Computed values

* beta-Si3N4 (space group P63/m), Pd on Si's site, charge -3, spin 1/2, about C1 symmetry, nucleus: Si with 4 N at 1.65 to 1.77 Å, 3.22 Å from the atom with the most spin: hybrid DFT (HSE06) (remark: the isotropic part lacks core polarization) ²⁹Si A-tensor principal component of least magnitude 5.37 MHz, intermediate-magnitude principal value of the ²⁹Si hyperfine tensor 8.03 MHz, silicon-29 hyperfine interaction along the principal axis of strongest coupling 9.11 MHz
* 4H-SiC (space group P63mc), Si on C's site next to Si on C's site, 4H polytype, charge +1, spin 1/2, on the hexagonal site of C and the hexagonal site of C, about Cs symmetry, nucleus: Si with 4 C at 1.86 to 1.89 Å, 3.75 Å from the atom with the most spin, mean of 2 alike: hybrid DFT (HSE06) (remark: the isotropic part lacks core polarization) ²⁹Si A-tensor principal component of least magnitude -1.94 MHz, intermediate-magnitude principal value of the ²⁹Si hyperfine tensor -2.25 MHz, silicon-29 hyperfine interaction along the principal axis of strongest coupling -4.33 MHz
* alpha-quartz SiO₂ (space group No. 154), S–Ge complex (S_O–Ge_Si), charge -1, spin 1/2, about C1 symmetry, nucleus: Si with 4 O at 1.58 to 1.63 Å, 3.22 Å from the atom with the most spin: hybrid DFT (HSE06) (remark: a lower, rearranged state exists; the isotropic part lacks core polarization) ²⁹Si A-tensor principal component of least magnitude -15.5 MHz, intermediate-magnitude principal value of the ²⁹Si hyperfine tensor -15.6 MHz, silicon-29 hyperfine interaction along the principal axis of strongest coupling -18.1 MHz
* Si, Li–vacancy complex (Liᵢ–V_Si), charge +1, spin 1, about C3v symmetry, nucleus: Si with 4 Si at 2.35 to 2.36 Å, 3.69 Å from the atom with the most spin, mean of 6 alike: hybrid DFT (HSE06) (remark: the isotropic part lacks core polarization) ²⁹Si A-tensor principal component of least magnitude -5.72 MHz, intermediate-magnitude principal value of the ²⁹Si hyperfine tensor -5.96 MHz, silicon-29 hyperfine interaction along the principal axis of strongest coupling -12.8 MHz
* zircon-type ZrSiO₄, H–vacancy complex (Hᵢ–V_O), charge -2, spin 1/2, about C1 symmetry, nucleus: Si with 4 O at 1.59 to 1.64 Å, 3.23 Å from the atom with the most spin: hybrid DFT (HSE06) (remark: the isotropic part lacks core polarization) ²⁹Si A-tensor principal component of least magnitude -9.50 MHz, intermediate-magnitude principal value of the ²⁹Si hyperfine tensor -9.89 MHz, silicon-29 hyperfine interaction along the principal axis of strongest coupling -12.3 MHz